Calculated properties

r2SCAN meta-GGA predicts that Co2Rh3Ru3 (space group Pmm2) (+3% shear strain between [010] and [001]) has a magnetic moment of 0.60 μB/atom.
DFT-LDA predicts that FeInRh2 (space group P4/mmm) (spins 120° spiral) has a magnetic moment of 0.00 μB/atom.